* NaPd2H4 (I41/a): r2SCAN meta-GGA net Bader charge of hydrogen -0.25 e
* cubic potassium hexahydridosilicate: r2SCAN meta-GGA net Bader charge of hydrogen -0.74 e
* potassium gallium hydride (#63): r2SCAN meta-GGA net Bader charge of hydrogen -0.48 e
* NaPd2H5 (Cmmm): r2SCAN meta-GGA net Bader charge of hydrogen -0.21 e